Simulation summary

We ran r²SCAN on MgCd3Se4 (space group C2/m) (+3% uniaxial strain along [100], other dimensions held) and found that its energy difference ΔE with respect to the unstrained lattice is 6.534 meV atom⁻¹ and its uniaxial normal stress (compression negative) is 3.292 GPa.

We ran PET-OMAD-S (machine-learned potential) on tetragonal Ga2Ir4Sr4SiGe (space group I4mm, #107) (+2.4% uniaxial strain along [100]) and found that its energy difference ΔE with respect to the unstrained lattice is 5.359 meV atom⁻¹ and its uniaxial normal stress (compression negative) is 3.116 GPa.

We ran PET-OMAD-S (machine-learned potential) on cubic GaRhV6 (space group Pm-3, #200) (-2.25% biaxial strain in the (110) plane) and found that its energy difference ΔE with respect to the unstrained lattice is 12.69 meV atom⁻¹ and its mean in-plane stress σ∥ (positive = tensile) is -7.169 GPa.

When monoclinic CuRhCa3 (space group P21/m, #11) (+0.8% biaxial strain in the (100) plane) is calculated with r²SCAN, the energy difference ΔE with respect to the unstrained lattice is 0.601 meV atom⁻¹ and the mean in-plane stress σ∥ (positive = tensile) is 0.555 GPa.